Simulation summary

Compound, System, Functional, Remark, ¹⁷O C_Q [MHz]
amorphous InGaZnO4, "O atom (bonded to 2 In and 2 Ga; 3.98 Å from the defect) at interstitial H (charge -1; as a hydroxyl; nearest metals Ga at 2.4 Å, Zn at 2.6 Å, In at 2.8 Å, Ga at 3.1 Å and Zn at 3.3 Å)", LAK on r2SCAN geometries, "such values missed their lab check; a learned potential made the glass; metals trap two of the electrons, and in HSE06 such forms are almost never as stable as charge +1; includes a lasting rearrangement of the glass", -1.62